- adsorbed Ag 4-mer on O-modified Ru(0001) (2×2 adlayer, θ = 1/4, hcp threefold sites), minimum-energy piled-up or vertical arrangement: r2SCAN+rVV10 (remark: the slab's magnetism may be an artefact) shortest Ag-Ag bond length in the cluster 2.72 Å, minimum distance to surface Ru atoms 2.76 Å, overall charge state of the cluster from Bader charge analysis 0.38 e, Hirshfeld net spin population N↑ − N↓ of the cluster 0.0 μ_B, E_adh, frozen free-cluster reference (positive = bound) 6.57 eV